DFT results

| Compound | Symmetry | System | Functional | Least direct gap by G0W0 from r2SCAN [eV] | Excess of the least direct gap over the band gap by G0W0 from r2SCAN [eV] |
|---|---|---|---|---|---|
| ScInSe2 | R-3m, #166 | start: r²SCAN | G0W0 from r2SCAN | 1.90 | 1.00 |